Calculated properties

HSE06 hybrid DFT predicts that 4H-ZnS has a theoretical largest energy gap near the Fermi level of 3.434 eV and a theoretical E_LUMO − E_HOMO of 3.434 eV. Experimentally, it has a band gap of 3.85 eV (4H).
PBE+D3(BJ) gives a neutral Se-on-Mo antisite in TaMoS2Se2 in P-6m2, #187 (24-atom supercell, referenced to the pure elements) a defect formation enthalpy ΔHf of 4.77 eV.